Compound & Symmetry & Case & Functional & Remark & Result \\
\hline
He + La system (two neutral atoms in free space) & - & energies in the center-of-mass system, collision at zero impact parameter, lowest state found & scalar-relativistic LDA & not checked against measurements & turning-point distance for a collision energy of 1 eV 1.808 Å; turning-point distance for a collision energy of 3 eV 1.567 Å; turning-point distance for a collision energy of 10 eV 1.269 Å; turning-point distance for a collision energy of 30 eV 0.980 Å; turning-point distance for a collision energy of 100 eV 0.702 Å; turning-point distance for a collision energy of 300 eV 0.4839 Å \\
amorphous phase of In-Ga-Zn-O with 1:3:6 cation stoichiometry & - & Ga atom (bonded to 5 O at 1.88 to 2.06 Å), sample 3, generated by quenching, no defect introduced & HSE06 on r²SCAN geometries & such values missed their lab check; a learned potential made the glass & ⁷¹Ga NMR quadrupolar coupling parameter C_Q -6.7 MHz \\
CoSi$_2$ (cobalt disilicide) & Fm$\bar{3}$m, No. 225 & CaF2-type, uniaxial tensile stress along [100] superimposed on a fixed hydrostatic pressure of 8 GPa, other stresses relaxed, stress and strain measured from the pressurized state & DFT-r2SCAN & run without spin, though a magnetic state lies lower at the highest stress; past the first instability in r2SCAN & enthalpy change ΔH at a tensile strain of 30% 350.5 meV atom⁻¹; enthalpy change ΔH at a tensile strain of 32.5% 407.7 meV atom⁻¹; enthalpy change ΔH at a tensile strain of 35% 468.7 meV atom⁻¹; enthalpy change ΔH at a tensile strain of 37.5% 532.9 meV atom⁻¹; enthalpy change ΔH at a tensile strain of 40% 599.9 meV atom⁻¹; enthalpy change ΔH at a tensile strain of 42.5% 669.3 meV atom⁻¹ \\
bare amorphous InGaZnO4 & - & F atom (bonded to Zn and In of the surface) of reacted NF3 (split into NO (with O from the slab, on O), F (on In and Zn) and 2 × F (on Ga)), coverage 0.86 per nm² & PBEsol ΔSCF on r²SCAN+rVV10 geometries & its lab check passed, but had no case like this; one small patch, and a learned potential made the glass; other products may be lower & F 1s core-electron binding energy (CEBE) from the adsorbate-free substrate's vacuum level on a scale anchored to one measured line 690.76 eV \\
Ir(111) + 5.9 Cl nm⁻² (terrace) & - & etch step *IrCl3 + *Cl → IrCl4(g) (the Ir is an adatom, and takes Cl from the terrace), cell area 1.02 nm² & transition-state theory on RPBE//r²SCAN+rVV10 & not checked against measurements; the products lie above the transition state & log10 of the rate coefficient for barrier crossing in s⁻¹ at 25 °C 2.6; log10 of the rate coefficient for barrier crossing in s⁻¹ at 250 °C 6.9; log10 of the rate coefficient for barrier crossing in s⁻¹ at 600 °C 9.2 \\
polar orthorhombic (Pca21) Hf0.5Zr0.5O2 with Al on 6.25% of the cation sites, Y on 6.25% of the cation sites and compensating vacancies on 3.12% of the O sites & - & stress-free, one quasi-random Hf14Zr14Al2Y2O62 cell, single domain, axis 1 the long one and 3 along the polarization as counted from fluorite & DFT-PBEsol & not checked against measurements & elastic constant C$_{11}$ 316 GPa; elastic constant C$_{22}$ 365 GPa; elastic constant C$_{33}$ 349 GPa; elastic constant C$_{23}$ 125 GPa; elastic constant C$_{13}$ 108 GPa; elastic constant C$_{12}$ 138 GPa \\
IrAl & Pm$\bar{3}$m, No. 221 & Ni_Al at the (110) APB, fault vector 1/2[1$\bar{1}$1], slid laterally off the ideal configuration & PBEsol on r²SCAN geometries & not checked against measurements; the reference site may not be converged; this method finds another magnetic state & E$_{seg}$ at the site nearest the fault plane, negative for binding 0.535 eV; segregation energy at the lowest-energy site near the fault (negative = bound) 0.328 eV \\
aluminum and vanadium co-doped HfO$_2$, monoclinic P21/c polymorph, 6.25% and 6.25% of cation sites respectively & - & σ = 0, single SQS configuration, Hf$_{28}$Al$_2$V$_2$O$_{64}$ & DFT-r2SCAN & not checked against measurements & min(a$_{pc}$, b$_{pc}$, c$_{pc}$) 5.084 Å; intermediate edge length of the pseudocubic cell 5.104 Å; max(a$_{pc}$, b$_{pc}$, c$_{pc}$) 5.322 Å \\